According to r2SCAN, Be solute atom at the [1-10]-axis Σ3 symmetric tilt CSL boundary on the (112) plane of bcc Mo (lowest-energy site, one solute atom per 0.73 nm²) has a shortest Be-Mo distance from the solute of 2.60 Å, a Bader charge of the Be solute of 0.66 e and a Voronoi volume of the Be solute of 15.3 Å³.
At the r2SCAN level, vacancy-mediated migration of rhenium in Al3Ru2 (I4/mmm) (Al-site substitutional–vacancy pair, vacancy also on the Al site) (remark: this method missed its lab check) shows an activation energy of diffusion at a fixed vacancy concentration of 0.91 eV.
At the HSE06 ΔSCF on r2SCAN+rVV10 geometries level, an F atom (bonded to Hf; one of 2 alike) of intact adsorbed HfF4 on hydroxylated monoclinic ZrO2(-111), with 4.5 bridging OH per nm² (coverage 0.75 per nm²) (remark: its lab check passed, but had no case like this; a bond of the surface opens) shows a core-level F 1s binding energy (from the vacuum level of the adsorbate-free surface, calibrated to one measured line) of 689.52 eV.
According to DD-RSH-CAM, Zn_i in magnesium aluminum oxide spinel (remark: a lower state may be missing; the host's gap may be too wide; this method missed its lab check) has a transition level above valence band (+2/0) of 7.72 eV, a transition level below conduction band (+2/0) of 1.52 eV, a transition level above valence band (0/-2) of 8.43 eV and a transition level below conduction band (0/-2) of 0.81 eV.
According to ωB97M-V with measured sublimation enthalpies and rev-vdW-DF2's formation energy of the solid, Ni(CH2CHCH2)2(g) + AlI3(g) + 5/2 H2(g) → NiAl(s) + 2 CH3CHCH2(g) + 3 HI(g) (remark: this method missed its lab check) has a reaction enthalpy at 298 K of -0.82 eV.
According to DD-r2SCAN, a nearest-neighbor Ag_Zn–H_i pair in zinc-blende ZnS (F-43m) (energetically preferred configuration in each charge state) (remark: the pair may not be bound; not checked against measurements) has a transition level above valence band (0/-2) of 3.23 eV, a pressure coefficient of the transition level's height above the valence band (0/-2) of -8 meV/GPa and a pressure coefficient of the transition level's depth below the conduction band (0/-2) of 70 meV/GPa.
According to r2SCAN ΔSCF on r2SCAN+rVV10 geometries, an O atom (bonded to N, and to Hf of the surface) of intact adsorbed N2O on hydroxylated monoclinic HfO2(001), with 7.6 bridging OH per nm² (coverage 0.95 per nm²) (remark: not checked against measurements; less sure, as electrons probably drifted into a level that the hole pulls down) has a core-level O 1s binding-energy shift (relative to O bonded to N in gaseous N2O) of -0.82 eV and a final-state (screening) part of the O 1s shift (relative to O bonded to N in gaseous N2O) of -1.64 eV.
At the HSE06 level, a V_O–S complex near the a-Al2O3/β-Ga2O3(-201) interface (1.1 Å into the a-Al2O3 from interface 1) (remark: one site in one model) shows a net spin moment (charge state +2) of 0.00 μB, a length of the S atom's shortest bond, to O (charge state +2) of 1.641 Å and an intrinsic atomic orbital (IAO) charge of the S atom (charge state +2) of 0.33 e.